Simulation summary

- SiO2(101) (α-cristobalite, 4.9 single silanols/nm²), band of the bend of OH bonded to Si (mixed with the motion of the slab's own bonds; one mode per cell) at the reacting site before the step O-HfCl3* + H → O-HfCl2* + HCl (earlier: HfCl4 binds at O-H and loses Cl as HCl), in-plane cell area of 1.6 nm²: rev-vdW-DF2 (remark: such values missed their lab check in r2SCAN+rVV10; less sure, as it couples to atoms that were held) harmonic frequency ω 843 cm⁻¹
- amorphous In-Ga-Zn oxide (In:Ga:Zn = 5:1:3), Zn atom (bonded to 4 O; 2.88 Å from the defect) at an O vacancy holding one H (charge -1; as H on metal; the missing O was bonded to 3 In and 1 Zn; nearest metals In at 1.6 Å, In at 2.0 Å, Zn at 2.1 Å, In at 2.7 Å and In at 3.4 Å): HSE06 on r²SCAN geometries (remark: such values missed their lab check; a learned potential made the glass; it may ionize in a larger cell; metals trap two of the electrons, and in HSE06 such forms are almost never as stable as charge +1; the sign means little, as η is near 1) zinc-67 quadrupolar coupling C_Q -16.8 MHz
- clean (010) face of orthorhombic NiSi (Pnma, shortest axis b), C atom (bonded to 2 H, N and C; one of 2 alike) of intact adsorbed SiH3(NEt2), adsorbate coverage of 0.89 per nm²: RPBE ΔSCF on r²SCAN+rVV10 geometries (remark: its lab check passed, but had no case like this; the thin slab distorts; the surface is metastable, as it has a lower form) E_B(C 1s) (E_F = 0, calibrated to one experimental line) 285.92 eV
- a Ga dangling bond (backed by three N) with added O near the interface of Si3N4 on the polar faces of GaN, 0.6 Å into the GaN from interface 1, the Ga face, (0001), of GaN against Si3N4: r2SCAN (remark: one site in one model; the site was built around H, so may be tight; a lower structure may be missing; the passivant also bonds to other atoms; not checked against measurements) E_pass (vs. O2 molecules, E_F at GaN midgap, exothermic if negative) -3.27 eV, passivation reaction energy (negative if exothermic) from H2O, releasing H2 (Fermi level at mid-gap of GaN) -0.78 eV
- ZB indium phosphide, phosphorus-silicon pair (P_In–Si_In), charge +2, spin 1/2, about Cs symmetry, nucleus: In with 4 P at 2.54 to 2.62 Å, 2.62 Å from the atom with the most spin, mean of 2 alike: HSE06 local spin population from Voronoi analysis 0.004 electrons, atomic s spin population ρ_s (PAW sphere) -0.003 electrons, atomic p spin population ρ_p (PAW sphere) -0.001 electrons, atomic d spin population ρ_d (PAW sphere) 0.003 electrons
- beta-gallium(III) oxide [C2/m, #12], oxygen interstitial (O_i), net spin moment: 0 μB for charge 0, 1 μB for charge -1, metastable defect configuration for charge 0: r2SCAN (remark: one charge is never the lowest (negative U); such energies were too low in their lab check) vertical excitation energy from the defect level to the CBM, initial charge state -1 2.78 eV
- the reaction Ru(CH2CHCHCH2)(PhEt)* → Ru(CH2CHCHCH2)* + PhEt* on Ru(10-15) precovered with 11.8 H per nm², 1.69 nm² cell, PhEt: ethylbenzene: rev-vdW-DF2 (remark: this method missed its lab check on clean surfaces' barriers; the clean surface's value is doubtful) transition-state destabilization relative to the clean surface, both energies referenced to the gas (positive = less stable) 1.53 eV
- baddeleyite-type hafnia, yttrium-zirconium pair (Y_Hf–Zr_Hf), charge 0, spin 1/2, about C1 symmetry, nucleus: O with 3 Hf at 2.05 to 2.17 Å, 2.62 Å from the atom with the most spin: HSE06 Fermi contact hyperfine coupling a_iso of ¹⁷O -15.3 MHz, A_dip(¹⁷O) (A∥ = A_iso + 2A_dip) -15.0 MHz, ¹⁷O NQCC -1.33 MHz, η 0.76, local spin population from Voronoi analysis 0.087 electrons, atomic s spin population ρ_s (PAW sphere) 0.003 electrons
- intermetallic Ni2Al3 [P-3m1, #164], vacancy-assisted sodium migration, substituting for Al, as a complex with a vacant Al site: RPBE on r²SCAN geometries (remark: not checked against measurements; an upper bound; activation energies built on it missed their lab check) activation energy for migration within the (001) plane 1.97 eV, upper limit on the migration energy for diffusion in all three dimensions 2.24 eV, maximum saddle-point energy of the dopant-moving jumps, with the lowest dopant–vacancy pair as zero 1.60 eV
- single magnesium atom on the (100) face of aluminum: PBEsol (remark: the same calculation in r2SCAN+rVV10 missed its lab check on barriers) E_d (hopping, easiest direction) 0.447 eV, E_a (exchange mechanism, adatom with surface atom) 0.350 eV
- anatase titanium dioxide [I4_1/amd, #141], nitrogen atom occupying an oxygen lattice site (N_O), net spin moment: 1 μB for charge +2, 0 μB for charge +1, metastable defect configuration for charge +1: HSE06 (remark: one charge is never the lowest (negative U); it has rearranged away from the named sites; a lower electronic state was found; one vibration describes it poorly; the host also self-traps holes; such barriers missed their lab check, and real ones can be far lower) classical h⁺ capture barrier (CCD curve crossing, q_initial = +1) 0.76 eV, activation barrier for capture of a hole at charge +1, Marcus model 0.45 eV
- rhombohedral perovskite LAO, magnesium atom occupying an aluminum lattice site (Mg_Al), M_tot = 1 μ_B at q = 0, M_tot = 0 μ_B at q = -1: HISS + one-dimensional multiphonon theory with HSE06 coupling (remark: from an extrapolated curve; other routes probably dominate; such values missed their lab check badly, and real capture can be far faster) direct non-radiative multiphonon capture cross-section for holes at 300 K, defect initially in charge state -1 3.4e-15 cm²
- partially F-substituted H–Si(111), one H per top Si atom before 5.2 H→F exchanges per nm², one impact of a neutral 25 eV Ar atom, normal incidence aimed 1.28 Å from F and 1.25 Å from Si, these being 1.6 Å above and 0.1 Å below the top respectively, slab at 0 K: PBEsol on r²SCAN geometries (remark: not checked against measurements; an atom ended towards the impact's periodic image; one trajectory, not a mean) lasting ΔE: relaxed slab with Ar and whatever it lost, at rest, minus pristine slab and free Ar 8.08 eV
- CoSi2 [Fm-3m], cleavage through a sheet of In on Si sites in the (111) plane, fluorite-type structure, 2.05 In per nm² or 1 per 4 primitive cells of the plane, neutral cell, cut between atomic planes 1.53 Å apart, with Si outermost on both sides: r2SCAN (remark: not checked against measurements) change in relaxed work of separation per In atom (bulk-to-surface segregation energy, negative if embrittling) -1.71 eV, relative change in relaxed cleavage energy compared with the pristine crystal -16.7 %, relaxed cleavage energy (sum over both faces) 2.80 J/m2
- one Mg atom filling a monovacancy 0.7 Å beneath the Mo(111) surface: BEEF-vdW on rescaled rev-vdW-DF2 geometries (remark: the same calculation in rev-vdW-DF2 missed its lab check on pure metals) E_sub (Mg replacing Mo, solid Mg and Mo as references) 0.51 eV, energy of the impurity at this site relative to the same kind of site 5.2 Å deep (negative means more stable here) -0.76 eV
- Si–N bond cleavage by aqueous H2F3⁻ in the silicon nitride cluster model Si(OH)3-NHSi(OH)3, 3 additional explicit H₂O, etchant at 1 mol L⁻¹, alternative pathway (associative) rather than the lowest found: PBE0-D3(BJ)/SMD//B3LYP-D4 (remark: this method missed its lab check; ωB97M-V's Si-N barriers are far below those from measured etch rates) ΔG‡ at 25 °C (maximum rise in G from the reactants or any prior minimum) 44.6 kJ/mol
- amorphous In-Ga-Zn oxide (In:Ga:Zn = 1:4:1), O atom (neighbours Ga at 1.78 Å (which has 3 O), Ga at 1.85 Å (4 O); H at 2.20 Å; 2.04 Å from the defect) at an O vacancy with one H 3.7 Å away (charge 0; as H on metal; the missing O was bonded to 3 Ga; the metals nearest to the vacant site are Ga at 1.5 Å, Zn at 2.1 Å, Ga at 2.6 Å, Ga at 3.1 Å and In at 4.0 Å): r2SCAN (remark: not checked against measurements; a learned potential made the glass; this form is never the stable one in HSE06) isotropic component of the ¹⁷O hyperfine tensor -26.6 MHz, principal ¹⁷O hyperfine coupling constant of smallest magnitude -8.0 MHz, intermediate-magnitude principal value of the ¹⁷O hyperfine tensor -8.9 MHz, largest-magnitude principal component of the oxygen-17 hyperfine interaction -62.9 MHz
- titanium trialuminide [I4/mmm, #139], nitrogen-vacancy pair (N_i–v_Al), Al vacancy at Wyckoff 2b, D0_22 structure: RPBE + defect scattering theory (remark: not checked against measurements) average residual resistivity per at.% over crystal directions, dilute limit 16.0 μΩ cm per at.%
- HfC [Fm-3m], Ge migration by the vacancy mechanism, on C's site, paired with a vacancy of C: optB86b-vdW on r²SCAN geometries (remark: not checked against measurements) solute–vacancy binding energy (positive = attractive) 0.13 eV
- monoclinic zirconium dioxide, aluminum-chlorine pair (Al_Zr–Cl_O), charge -1, spin 1/2, on the O site with 3 Zr at a mean 2.09 Å, about C1 symmetry, nucleus: Al with 5 O at 1.82 to 2.03 Å and 1 Cl at 2.33 Å, part of the defect, 4.64 Å from the atom with the most spin: HSE06 (remark: the isotropic part lacks core polarization) isotropic component of the aluminum-27 hyperfine interaction -0.29 MHz, ²⁷Al dipolar hyperfine coupling b (A_∥ = a_iso + 2b) 0.08 MHz
- titanium aluminum nitride Ti2AlN [P6_3/mmc, #194], gallium atom occupying a nitrogen lattice site (Ga_N): r2SCAN (remark: not checked against measurements) heat of solution of gallium (references: bulk Ga, N2) 7.18 eV
- vanadium [Im-3m, #229], boron diffusing interstitially, P_B2H6 = P_H2 = 1 bar, hypothetical dilute solution with compound formation suppressed: r²SCAN + harmonic transition-state theory (remark: this method missed its lab check on diffusivities; run without spin, though r2SCAN would give the crystal moments; beyond the dilute limit, so only a formal value) base-10 logarithm of the permeability in atoms per meter per second at 100 °C 21.5, base-10 logarithm of the permeability in atoms per meter per second at 400 °C 24.6, base-10 logarithm of the permeability in atoms per meter per second at 800 °C 26.2
- reaction of adsorbed Ir(hfac) with adsorbed H giving adsorbed Ir and adsorbed Hhfac on Ir(111), Hhfac: hexafluoroacetylacetone (enol), hfac: hexafluoroacetylacetonate: RPBE//rev-vdW-DF2 (remark: only an estimate, as no saddle converged) activation barrier from reactants adsorbed at infinite separation 2.85 eV
- hafnon (hafnium silicate), tin atom occupying a hafnium lattice site (Sn_Hf), M_tot = 1 μ_B at q = -1, M_tot = 0 μ_B at q = -2: HISS (remark: one charge is never the lowest (negative U); such values missed their lab check) photoluminescence linewidth at 0 K for recombination of a conduction-band electron with the defect in charge state -1 0.66 eV, 0 K emission peak width (FWHM) for capture of a VBM hole by the -2 charge state 0.64 eV